formula, symmetry, system, theory, remark, result
amorphous gallium zinc oxide with an atomic Ga:Zn ratio of 5:1, -, "O atom (bonded to 2 Ga and 1 Zn at 1.82 to 1.99 Å), non-defective cell, melt-quench realization 6", r²SCAN with semicore states, such values missed their lab check; a learned potential made the glass, quadrupole coupling C_Q of ¹⁷O 6.24 MHz
hafnium zirconium oxide (HfZrO4), Pc, "W–O complex (W_{Hf}–O_{i}), polar orthorhombic phase, Hf and Zr in alternate (001) planes, charge -1, spin 1/2, about C1 symmetry, nucleus: Zr with 7 O at 2.05 to 2.28 Å, 3.48 Å from the atom with the most spin", DFT-HSE06, hardly checked against measurements for such a metal; the isotropic part lacks core polarization, axial ⁹¹Zr hyperfine coupling b (A∥ = a + 2b) -0.92 MHz
intermetallic RuTi, Pm-3m, "substitutional Mg on the Ru site, chemical potentials bounded by the elemental phases or spontaneous vacancy formation, competing compounds not considered", optB86b-vdW on r²SCAN geometries, not checked against measurements, "solution energy (Ru-rich, Mg from bulk Mg) 2.20 eV; solution energy (Ti-rich, Mg from bulk Mg) 0.67 eV"
amorphous InGaZnO_x (In/Ga/Zn molar ratio 2/1/3), -, "O atom (bonded to 1 In and 2 Ga; 3.72 Å from the defect) at interstitial H (charge -1; as a hydroxyl; nearest metals Ga at 2.3 Å, In at 2.7 Å, Zn at 2.7 Å, In at 2.9 Å and In at 3.0 Å)", LAK on r²SCAN geometries, "such values missed their lab check; a learned potential made the glass; the structure isn't a minimum in HSE06; it may ionize in a larger cell; metals trap two of the electrons, and in HSE06 such forms are almost never as stable as charge +1", quadrupole coupling C_Q of ¹⁷O 3.44 MHz
molybdenum silicide (MoSi2), I4/mmm, "cleavage fracture along a (001) sheet of H_i defects, C11b structure with 2.44 H atoms per nm² (equivalently 1 per 4 2D primitive cells), neutral cell, separation between planes 1.33 Å apart, both cleavage faces terminated by Si", DFT-r2SCAN, -, "rigid separation energy (at a rigid opening of 2.2 Å) 4.514 J/m²; rigid separation energy (rigidly separated, far apart) 4.851 J/m²"
reaction Cu(acac)2(g) + 3 O3(g) → Cu(s) + 2 CH3C(O)CHO(g) + 2 CH2CO(g) + 3 O2(g) + H2O(g), -, acac: acetylacetonate, RPBE//rev-vdW-DF2, "this method missed its lab check, putting depositions too far uphill", electronic reaction energy -6.35 eV; reaction free energy with each gas at 1 bar (200 °C) -9.93 eV; reaction free energy with each gas at 1 bar (300 °C) -10.62 eV; reaction free energy with each gas at 1 bar (400 °C) -11.30 eV
"InGaZnO4 (amorphous, low density, 4.75 g/cm³)", -, "O atom (bonded to 1 In, 1 Ga and 1 Zn; to 2 In, 1 Ga and 1 Zn without the defect; 2.95 Å from the defect) at an O vacancy (charge +2; the missing O was bonded to 1 In, 1 Ga and 2 Zn; nearest metals Zn at 1.9 Å, Ga at 2.2 Å, In at 2.6 Å, Zn at 2.7 Å and Zn at 3.0 Å)", DFT-r2SCAN, such values missed their lab check; a learned potential made the glass; includes a lasting rearrangement of the glass, quadrupole coupling C_Q of ¹⁷O 4.14 MHz; field-gradient asymmetry η 0.65
O vacancy in the interfacial region between Al2O3 and the In-terminated InP(001) substrate, -, "0.1 Å into the amorphous Al2O3 from interface 1, the upper cation-terminated (001) face of InP against Al2O3", DFT-r2SCAN, one site in one model; shallow levels aren't counted; includes a wider rearrangement of the stack; a lower structure may be missing, stable charge with the Fermi level at the VBM of InP 2 e; stable charge with the Fermi level at the CBM of InP 0.00 e
"Al(CH3)2Cl adsorbed on (110)-oriented, Al/Co-terminated CoAl after prior adsorption of 3.3 PF3 per nm²", -, surface cell area 0.91 nm², optB88-vdW//rev-vdW-DF2, the same calculation in rev-vdW-DF2 missed its lab check on clean surfaces; an adsorbate has partly split, adsorption energy (negative if bound) -1.26 eV
a 6-layer stack of MoS2 in AbA BcB CaC AbA BcB AbA stacking, -, "sites lettered from the bottom, anions in capitals", r²SCAN+rVV10, not checked against measurements, theoretical band gap 0.96 eV
gaseous RhOI2, -, name: diiodooxorhodium, binary-encounter-Bethe (BEB) theory on G0W0 levels//ωB97X-D3(BJ), not checked against measurements, total electron-impact ionization cross section at 70 eV 17.2 Å²; total electron-impact ionization cross section at 100 eV 16.3 Å²; total electron-impact ionization cross section at 200 eV 12.7 Å²; total electron-impact ionization cross section at 500 eV 7.38 Å²; total electron-impact ionization cross section at 1000 eV 4.46 Å²
bare Co(0001) slab, -, "surface Co atom (bonded to 9 Co, and to N of the adsorbate; 0.1 Å above the adsorbate-free surface's top heavy atom) beside the adsorbed product of the step NH3 → NH2* + H* (NH3 dissociates at a bond to H), surface concentration Γ = 1.19 nm⁻²", PBEsol ΔSCF on r²SCAN+rVV10 geometries, the product may have lower forms; about the mean of a spin-split line, core-level Co 2p3/2 binding-energy shift (relative to the substrate's own line) -0.02 eV
BN, F-43m, "Be–C complex (Be_{B}–C_{B}), global-minimum configuration found for each charge state", DFT-HSE06, not checked against measurements, change in formation energy at a hydrostatic volume change of -1.5% (charge 0) 38 meV; change in formation energy at a hydrostatic volume change of +1.5% (charge 0) -39 meV; change in formation energy at -2% biaxial strain in the (001) plane in the most favourable orientation (charge 0) 58 meV; change in formation energy at +2% biaxial strain in the (001) plane in the most favourable orientation (charge 0) -114 meV; change in formation energy at -1% strain under uniaxial stress along [110] in the most favourable orientation (charge 0) 15 meV; change in formation energy at +1% strain under uniaxial stress along [110] in the most favourable orientation (charge 0) -33 meV
Al8SbAs7, F-43m, "interstitial Pd atom, ordered alloy", G0W0 from r²SCAN + r²SCAN relaxation energies, a lower state may be missing; less sure for a partly filled d or f shell; not converged with the cell's size; not checked against measurements, transition level above valence band (+1/0) 0.22 eV
bixbyite In2O3, -, "substitutional Mo on the In site, charge +2, spin 1/2, on the In site with 6 O at a mean 2.19 Å, about C2 symmetry, nucleus: O with 1 Mo at 1.93 Å and 3 In at 2.29 to 2.36 Å, 1.93 Å from the atom with the most spin, mean of 2 alike", PBEsol on HSE06 geometries, -, isotropic ¹⁷O hyperfine coupling a -6.96 MHz; axial ¹⁷O hyperfine coupling b (A∥ = a + 2b) -6.77 MHz; quadrupole coupling eQVzz/h of ¹⁷O 2.09 MHz; net spin on the atom (in its Voronoi cell) 0.047 electrons
Ge-I, -, "vacancy–H complex (Va_{Ge}–H_{i}), at the measured lattice, charge -2, spin 1/2, about Cs symmetry, nucleus: Ge with 3 Ge at 2.47 to 2.54 Å and 1 H at 2.64 Å, with the most spin, mean of 2 alike", r²SCAN on HSE06 geometries, probably depends on the cell's size; sensitive to the k-mesh; the isotropic part lacks core polarization, isotropic ⁷³Ge hyperfine coupling a -154 MHz; axial ⁷³Ge hyperfine coupling b (A∥ = a + 2b) -6.44 MHz
amorphous indium gallium oxide with an atomic In:Ga ratio of 2:1, -, "In atom (bonded to 5 O; 3.87 Å from the defect) at an O vacancy holding two H (charge 0; as two H on metals; the missing O was bonded to 4 In; nearest metals In at 2.2 Å, In at 2.2 Å, In at 2.3 Å, In at 2.4 Å and Ga at 3.7 Å)", DFT-r2SCAN, "such values missed their lab check, which had only other elements; a learned potential made the glass", quadrupole coupling C_Q of ¹¹⁵In -138 MHz; field-gradient asymmetry η 0.35
Ir(C2H4)2Cp adsorbed on Ir(111) precovered with 5.6 CO per nm², -, surface cell area 1.61 nm², optB88-vdW//rev-vdW-DF2, the same calculation in rev-vdW-DF2 missed its lab check on clean surfaces, formation energy (against Ir(C2H4)2Cp(g)) -1.13 eV; change in adsorption energy from the clean surface (positive if weaker) -0.01 eV
"a-Si2N2O carrying 1.7 NH2, 3.4 OH and 3.4 NH groups per square nanometre", -, "F atom (bonded to Hf; accepting an H bond from O; one of 2 alike) of intact adsorbed HfF4, surface concentration Γ = 0.85 nm⁻²", HSE06 ΔSCF on r²SCAN+rVV10 geometries, "not checked against measurements; one small patch, and a learned potential made the glass; the surface is metastable, as it has a lower form", core-level F 1s binding-energy shift (relative to F bonded to Hf in gaseous HfF4) -2.82 eV
Si3N4/Al0.25Ga0.75N stack with interfaces on the polar Al0.25Ga0.75N faces, -, N atom (bonded to 2 Si at 1.70 to 1.73 Å and 1 Ga at 1.86 Å; 2.9 Å from the defect's centre; 1.1 Å into the amorphous Si3N4 from the interface at the metal face (0001) of Al0.25Ga0.75N) at an N dangling bond (backed by two Si and one Al) with Se in place of the N (charge 0; 1.4 Å into the amorphous Si3N4 from the interface at the metal face (0001) of Al0.25Ga0.75N) in a stack, HSE06 ΔSCF, atoms' shifts narrowly missed their lab check; one small model of the interface, core-level N 1s binding-energy shift (relative to the same atom without the defect) -0.15 eV
cubic CdTe, -, "interstitial Ti atom, μi = μi(pure element) for every species", DFT-HSE06, a lower state may be missing; a hybrid suits this metal reservoir poorly; not checked against measurements, formation energy with Fermi level in mid gap 0.47 eV; most stable charge with Fermi level in mid gap 2 e; formation energy with Fermi level at valence band top (charge +3) -1.34 eV; formation energy with Fermi level at valence band top (charge +2) -1.11 eV; formation energy with Fermi level at valence band top (charge +1) 0.06 eV
hafnium carbide (HfC), Fm-3m, "Si diffusion via vacancies, on the C sublattice, in a pair with one C vacancy", DFT-r2SCAN, this method missed its lab check, activation energy of diffusion at a fixed vacancy concentration 3.01 eV
the reaction Cu(P(CH3)3)(Cp)* → Cu(P(CH3)3)* + (Cp)* on Al-terminated θ-CuAl2(001) precovered with 15.9 Al per nm², -, 1.83 nm² cell, harmonic transition-state theory on r²SCAN+rVV10//rev-vdW-DF2, "the same calculation in rev-vdW-DF2 missed its lab check on clean surfaces' barriers; an adsorbed state may be short-lived; the saddle has no imaginary mode on a rigid slab; the saddle is mainly another motion than the bond's breaking; may be too fast, as any rise to the separated fragments isn't counted", log10 of the forward rate constant in s⁻¹ (200 °C) 10.4; log10 of the forward rate constant in s⁻¹ (300 °C) 10.7; log10 of the forward rate constant in s⁻¹ (400 °C) 11.0
hafnium nitride (HfN), Fm-3m, "substitutional La on the Hf site, chemical potentials bounded by the elemental phases or spontaneous vacancy formation, competing compounds not considered", DFT-r2SCAN, not checked against measurements, "solution energy (Hf-rich, La from bulk La) 1.61 eV; solution energy (N-rich, La from bulk La) 0.72 eV"
the second intermediate in the aqueous cleavage of the Si-Sb bond of SiF3-SbH2 (a cluster model of antimony-doped silicon) by water, -, "3 further explicit waters, in pure water, associative path; at this point: with the bond broken and a new group on the center", B3LYP-D4/C-PCM, -, Si-Sb distance (bond to the leaving group) 4.468 Å; Si-O distance (new bond) 1.590 Å; angle between the new bond and the bond to the leaving group 38 degrees
tantalum nitride (Ta4N3), I4/mmm, "interstitial H (H_{i}) diffusion, highest-energy TS for 3D migration, H coordination: 2 Ta + 2 N", DFT-r2SCAN, -, Bader charge of H -0.39 e; Bader volume of H 2.9 Å³
reaction RhF6* → RhF5* + F* on Si-terminated MnP-type RhSi(011) (axes b < a < c) precovered with 7.6 CH3 per nm², -, surface cell area 1.58 nm², harmonic transition-state theory on optB88-vdW//rev-vdW-DF2, "the same calculation in rev-vdW-DF2 missed its lab check on clean surfaces' barriers; the layer rearranges into a higher form than its reference, and a lower one may exist; the search may have missed a lower arrangement of the layer; may be too fast, as any rise to the separated fragments isn't counted", log10 of the forward rate constant in s⁻¹ (200 °C) 9.5; log10 of the forward rate constant in s⁻¹ (300 °C) 10.0; log10 of the forward rate constant in s⁻¹ (400 °C) 10.4
amorphous In-Ga oxide (In:Ga = 1:1), -, "In atom (bonded to 5 O; to 6 O without the defect; 2.31 Å from the defect) at an O vacancy holding one H (charge +1; as H on metal; the missing O was bonded to 1 In and 2 Ga; nearest metals Ga at 1.9 Å, In at 2.3 Å, Ga at 2.8 Å, In at 3.5 Å and In at 3.6 Å)", DFT-r2SCAN, "not checked against measurements; a learned potential made the glass; without the cell's charged background, about 0.2 eV higher per unit of positive charge; with the core hole its sign may differ", initial-state In 1s binding-energy shift (relative to its element's mean in the defect-free film) 0.07 eV; initial-state In 1s binding-energy shift (relative to the same atom without the defect) 0.03 eV
Si2CN4, Aea2, substitutional Zr on the C site, DD-RSH-CAM, this charge state isn't settled, "distance from the Zr atom to its nearest neighbour, N (charge -4) 1.90 Å; displacement of the Zr atom from the lattice site (charge -4) 1.46 Å"
AlH(CH3) adsorbed on Al-terminated RuAl(100) precovered with 1.9 tmm per nm², -, "1.07 nm² cell, tmm: trimethylenemethane", rev-vdW-DF2, -, net Bader charge on the adsorbate 0.41 e; work function change on adsorption -0.10 eV; highest harmonic wavenumber of the adsorbate 2997 cm-1
clean (100)-oriented TiN surface, -, "surface Ti atom (bonded to 5 N, and to F of the adsorbate; 0.2 Å above the adsorbate-free surface's top heavy atom) beside the adsorbed product of the step WF6 → WF5* + F*, surface concentration Γ = 0.86 nm⁻²", PBEsol ΔSCF on r²SCAN+rVV10 geometries, "its lab check passed, but had no case like this; the program warned about the relaxation's electronic state; the product may have lower forms", core-level Ti 2p3/2 binding-energy shift (relative to the substrate's own line) 0.71 eV
α-cristobalite SiO2(101) with 4.9 single silanols per nm², -, "Ga atom (in C2H6GaO3; bonded to O and C, and to 2 O of the surface) of the adsorbed product of the step O-GaMe2* + O3 → O-GaMe(OOOMe)* (earlier: GaMe3 binds at O-H and loses Me as CH4), coverage 0.61 per nm²", HSE06 ΔSCF on r²SCAN+rVV10 geometries, not checked against measurements; the product may have lower forms, core-level Ga 2p3/2 binding-energy shift (relative to Ga bonded to 3 C in gaseous GaMe3) 0.44 eV